With Boltzmann equation in r2SCAN+rVV10, we obtain for rhombohedral Cd3Hg3TlGeAs3Se12 (R3) (temperature: 300) a lattice thermal conductivity (κxx + κyy + κzz)/3 at 300 K (r2SCAN, BTE) of 0.19 W m-1 K-1, a smallest principal value of the lattice thermal conductivity tensor at 300 K from the Boltzmann transport equation with r²SCAN of 0.18 W m-1 K-1, a r2SCAN Boltzmann-transport lattice thermal conductivity anisotropy (highest/lowest direction) at 300 K of 1.18, a mean relative phonon linewidth at 300 K (dispersion-corrected r2SCAN) of 7.1 % and a relative coherence contribution to the lattice thermal conductivity at 300 K (dispersion-corrected r2SCAN) of 73 %.